Simulation summary

silicon(IV) oxide in P6$_{3}$22 / r2SCAN / rate of change of the band gap with pressure: 43.2 meV/GPa / calculated band gap volume deformation potential: -1.44 eV / calculated hydrostatic deformation potential of the lowest direct gap (dE/d ln V): -1.89 eV / bulk modulus −V(∂P/∂V): 33.3 GPa; vs lab value: SiO2 (amorphous): bulk modulus 36 GPa (adiabatic)
Y2Ni4As3P in P-4m2 / r2SCAN / ⟨ε$_{2}$^inter⟩ (800–2500 nm): 34